Calculated properties

DFT-r2SCAN predicts that Pd₅V in No. 38 has a largest spin moment within a sphere of 1.47 μB.
r2SCAN+U gives CoGa2TeO6 in C2/c a largest spin moment within a sphere of 2.59 μB.
r2SCAN+rVV10 gives FeK₃S₃ in No. 14 a largest spin moment within a sphere of 3.48 μB and a best other order less best altermagnet of -233 meV per magnetic atom.
DFT-r2SCAN predicts that Y2MnIr3Si4 in P-4m2 has a largest spin moment within a sphere of 3.30 μB.